rev-vdW-DF2 run on elementary step Si3H8* → SiH3SiH2SiH2* + H* on CoSi2(111) (Si termination) with 1,4-diisopropyl-1,4-diazabutadiene pre-adsorbed at 0.7 per nm², 1.49 nm² cell, iPr-dad: 1,4-diisopropyl-1,4-diazabutadiene (remark: this method missed its lab check on clean surfaces' barriers) finished: activation energy (E_a) relative to the adsorbed reactant state = 0.52 eV, TS energy vs. gas-phase reactant = -0.16 eV